Simulation summary

transition-state theory on r²SCAN+rVV10 gives the etch step (*Si)SiCl3 + HCl(g) → *SiH + SiCl4(g) (HCl breaking the last Si-Si back bond; once the site has reacted with 2 HCl) on Si(100)-(2×1) surface with every surface dimer terminated by one H per atom (1.18 nm² cell) (remark: this method missed its lab check on barriers; a lower path may exist; other bonds change too) a log10 of the rate per vacant site in s⁻¹ for barrier crossing from the gas phase, 1 Torr and 25 °C of -31.3, a log10 of the rate per vacant site in s⁻¹ for barrier crossing from the gas phase, 1 Torr and 250 °C of -16.6, a log10 of the rate per vacant site in s⁻¹ for barrier crossing from the gas phase, 1 Torr and 600 °C of -8.6, a log10 of the surface reaction rate constant in s⁻¹ at 25 °C, from the adsorbed state of -24.9 and a log10 of the surface reaction rate constant in s⁻¹ at 250 °C, from the adsorbed state of -9.3.
transition-state theory on HSE06-D3(BJ)//r²SCAN+rVV10 gives the etch step (*Si)2(*SiH)GeH + H2O(g) → (*Si)2GeH(OH) + *SiH2 (H2O breaking the Ge-Si dimer bond) on Si₀.₅Ge₀.₅(100)-(2×1) surface, each dimer atom capped by one H (at a site where one Ge atom starts bonded to H at 1.54, Si at 2.40, Si at 2.41, Si at 2.44 Å, 1.22 nm² cell) (remark: r2SCAN+rVV10 missed its lab check on barriers; one random arrangement of the alloy) a log10 of the rate per vacant site in s⁻¹ for barrier crossing from the gas phase, 1 Torr and 25 °C of -20.3, a log10 of the rate per vacant site in s⁻¹ for barrier crossing from the gas phase, 1 Torr and 250 °C of -10.3, a log10 of the rate per vacant site in s⁻¹ for barrier crossing from the gas phase, 1 Torr and 600 °C of -4.9, a log10 of the surface reaction rate constant in s⁻¹ at 25 °C, from the adsorbed state of -14.3 and a log10 of the surface reaction rate constant in s⁻¹ at 250 °C, from the adsorbed state of -3.1.
transition-state theory on ωB97M-V//r²SCAN+rVV10 predicts that the reaction C2H4(g) → C2H4* (addition to dangling bonds; one C atom bonds to each site) at an atom of a step's edge and a top atom bonded to it (bare Si and bare C) on otherwise H-covered 4H-SiC(000-1) with bilayer steps (2.62 nm² cell) (remark: r2SCAN+rVV10 missed its lab check on barriers) has a log₁₀ of the rate of crossing the barrier from the gas, per free site, in s⁻¹, at p = 1 Torr and T = 1100 °C of 2.6, a log₁₀ of the rate of crossing the barrier from the gas, per free site, in s⁻¹, at p = 1 Torr and T = 1350 °C of 2.6, a log₁₀ of the rate of crossing the barrier from the gas, per free site, in s⁻¹, at p = 1 Torr and T = 1600 °C of 2.6 and a log10 of the surface reaction rate constant in s⁻¹, starting from the adsorbed state, at 1100 °C of 10.7.
transition-state theory on RPBE//r²SCAN+rVV10 gives the reaction PH3(g) → PH2* + H* (dissociative adsorption; PH2 goes to the Ga atom and H to the P atom) at two bonded surface atoms (bare Ga and bare P) on bare GaP (110) surface (1.25 nm² cell) (remark: r2SCAN+rVV10 missed its lab check on barriers) a base-10 logarithm of the forward reaction rate (s⁻¹ per vacant site) for the gaseous reactant at 1 Torr and 400 °C of -4.8, a base-10 logarithm of the forward reaction rate (s⁻¹ per vacant site) for the gaseous reactant at 1 Torr and 550 °C of -3.4 and a base-10 logarithm of the forward reaction rate (s⁻¹ per vacant site) for the gaseous reactant at 1 Torr and 700 °C of -2.4.
transition-state theory on HSE06-D3(BJ)//r²SCAN+rVV10 gives the etch step Br2(g) → Br (on 1 Al) + Br (on 1 O) (Br2 breaking its Br-Br bond) on adsorbate-free α-Al₂O₃(0001) (1.37 nm² cell) (remark: not checked against measurements) a base-10 logarithm of the reaction rate in s⁻¹ per unoccupied site, starting from the gaseous reactant at 1 Torr and 600 °C of 3.7, a log10 k (k in s⁻¹, reaction from the adsorbed state, 25 °C) of 6.2, a log10 k (k in s⁻¹, reaction from the adsorbed state, 250 °C) of 8.9 and a log10 k (k in s⁻¹, reaction from the adsorbed state, 600 °C) of 10.3.
transition-state theory on HSE06-D3(BJ)//r²SCAN+rVV10 with a CCSD(T) cluster correction predicts that the etch step (*O)SiF3 + PF3(g) → *OPF2 + SiF4(g) (PF3 breaking the last Si-O back bond; once the site has reacted with 2 HF) on a-SiO₂ surface with OH coverage of 4.1 nm⁻² (at the Si that starts bonded to F at 1.56, F at 1.57, F at 1.57 and O at 1.60 Å, whose 1.60 Å bond breaks, 1.45 nm² cell) (remark: r2SCAN+rVV10 missed its lab check on barriers; a higher saddle may lie on the way; one patch of a glass that a learned potential made; one site of one small amorphous model; the surface is metastable, as it has a lower form) has a base-10 logarithm of the reaction rate in s⁻¹ per unoccupied site, starting from the gaseous reactant at 1 Torr and 25 °C of -28.5, a base-10 logarithm of the reaction rate in s⁻¹ per unoccupied site, starting from the gaseous reactant at 1 Torr and 250 °C of -16.0, a base-10 logarithm of the reaction rate in s⁻¹ per unoccupied site, starting from the gaseous reactant at 1 Torr and 600 °C of -9.2, a log10 k (k in s⁻¹, reaction from the adsorbed state, 25 °C) of -21.8, a log10 k (k in s⁻¹, reaction from the adsorbed state, 250 °C) of -7.5 and a log10 k (k in s⁻¹, reaction from the adsorbed state, 600 °C) of 0.1.
transition-state theory on rev-vdW-DF2//r²SCAN+rVV10 gives the etch step (*N)2(*NH)Si(NH2) + SF4(g) → (*N)2(*NH)SiF + SF3(NH2)(g) (SF4 replacing NH2) on β-phase Si₃N₄(0001) with mixed surface termination, 6.0 NH₂ plus 6.0 NH per nm² (1.50 nm² cell) (remark: r2SCAN+rVV10 missed its lab check on barriers) a log10 of the rate per vacant site in s⁻¹ for barrier crossing from the gas phase, 1 Torr and 25 °C of -13.7, a log10 of the rate per vacant site in s⁻¹ for barrier crossing from the gas phase, 1 Torr and 250 °C of -7.9, a log10 of the rate per vacant site in s⁻¹ for barrier crossing from the gas phase, 1 Torr and 600 °C of -4.7, a log10 of the surface reaction rate constant in s⁻¹ at 25 °C, from the adsorbed state of -11.7, a log10 of the surface reaction rate constant in s⁻¹ at 250 °C, from the adsorbed state of -1.8 and a log10 of the surface reaction rate constant in s⁻¹ at 600 °C, from the adsorbed state of 3.4.
transition-state theory on RPBE//r²SCAN+rVV10 gives the reaction SiHCl3(g) → SiHCl2* + Cl* (dissociative adsorption) at the two atoms of one dimer (bare Si and bare Si) on otherwise H-covered Si(001)-2×1, with one Sn atom in the nearest like top site that isn't bonded to the site (2.36 nm² cell) (remark: r2SCAN+rVV10 missed its lab check on barriers) a log₁₀ of the rate of crossing the barrier from the gas, per free site, in s⁻¹, at p = 1 Torr and T = 400 °C of -2.8, a log₁₀ of the rate of crossing the barrier from the gas, per free site, in s⁻¹, at p = 1 Torr and T = 600 °C of -1.8, a log₁₀ of the rate of crossing the barrier from the gas, per free site, in s⁻¹, at p = 1 Torr and T = 800 °C of -1.2 and a log₁₀ of the rate of crossing the barrier from the gas, per free site, in s⁻¹, at p = 1 Torr and T = 1000 °C of -0.7.
transition-state theory on HSE06-D3(BJ)//r²SCAN+rVV10 with a ωB97M-V cluster correction gives the reaction SiHCl3(g) → SiCl3* + H* (dissociative adsorption) at the two atoms of one dimer (bare Ge and bare Ge) on otherwise H-covered Ge(001)-2×1 (2.56 nm² cell) (remark: r2SCAN+rVV10 missed its lab check on barriers) a log₁₀ of the rate of crossing the barrier from the gas, per free site, in s⁻¹, at p = 1 Torr and T = 300 °C of -1.3, a log₁₀ of the rate of crossing the barrier from the gas, per free site, in s⁻¹, at p = 1 Torr and T = 400 °C of -0.9, a log₁₀ of the rate of crossing the barrier from the gas, per free site, in s⁻¹, at p = 1 Torr and T = 500 °C of -0.6, a log10 of the surface reaction rate constant in s⁻¹, starting from the adsorbed state, at 300 °C of 5.4, a log10 of the surface reaction rate constant in s⁻¹, starting from the adsorbed state, at 400 °C of 6.4 and a log10 of the surface reaction rate constant in s⁻¹, starting from the adsorbed state, at 500 °C of 7.1.